DFT results

Q: What does DFT (PBEsol) give for Ti₃PN [Cmcm]?
A: The electronic density of states near the Fermi level (within about 0.2 eV) is 0.435 states/eV per atom, the Voigt–Reuss–Hill shear modulus is 126.3 GPa, the E_VRH is 314.7 GPa, the ν (Hill average) is 0.245, the v_L (polycrystal) is 8.572 km s⁻¹ and the transverse wave speed c_T in a polycrystalline solid is 4.980 km s⁻¹.